When NdOs2 (space group P63/mmc) is calculated with r2SCAN (remark: metallic, and in good metals electrons carry most of the heat), the K/G is 5.18, the longitudinal sound velocity is 4.08 km s⁻¹, the shear wave velocity is 1.60 km s⁻¹, the average sound velocity is 1.81 km s⁻¹, the θ$_{Debye}$ is 203 K and the minimum lattice thermal conductivity is 0.57 W/(m·K).
When Sr$_{2}$Pt$_{4}$In$_{3}$Ge (space group P$\bar{4}$m2) is calculated with r2SCAN, the formation energy is -0.77 eV/atom.
When Yb$_{4}$Ni$_{10}$Ga$_{21}$ (space group C2/m) is calculated with r2SCAN, the number of electrons in occupied 4s states per Ga atom is 1.0, the centroid of the occupied Ga 4s PDOS (E$_{F}$ = 0) is -6.62 eV, the number of electrons in occupied 4p states per Ga atom is 2.1 and the centroid of the occupied Ga 4p PDOS (E$_{F}$ = 0) is -3.73 eV.
We ran r2SCAN on ScTaRuIr (space group F$\bar{4}$3m) and found that its wavelength of the reflectance dip is 720 nm and its R$_{min}$ at the reflectivity dip is 45 %.
When Fr4CrTe4 (space group I-42m) is calculated with r2SCAN+rVV10, the NN Cr–Te separation is 2.56 Å and the NN Fr–Te separation is 3.90 Å.
We ran r2SCAN on Ni$_{2}$RhPtSi$_{2}$ (space group P4mm) and found that its elastic stiffness C11 is 291 GPa, its elastic stiffness C12 is 208 GPa, its elastic stiffness C13 is 184 GPa, its elastic stiffness C33 is 399 GPa, its elastic stiffness C44 is 90.8 GPa and its elastic stiffness C66 is 122 GPa.
When RhGeTe$_{4}$ (space group Cmc2$_{1}$) is calculated with r2SCAN+rVV10, the rhodium 4d density of states at the Fermi energy per eV per rhodium atom is 0.25, the germanium 4s density of states at the Fermi energy per eV per germanium atom is 0.020, the germanium 4p density of states at the Fermi energy per eV per germanium atom is 0.057, the tellurium 5s density of states at the Fermi energy per eV per tellurium atom is 0.013 and the tellurium 5p density of states at the Fermi energy per eV per tellurium atom is 0.34.
When ordered Sr$_{0.5}$Ca$_{1.5}$Pd (space group C2/m) is calculated with r2SCAN+rVV10, the spectral width of the hyperbolic regime is 0.00 eV and the mean interband ε″ (800–2500 nm) is 35.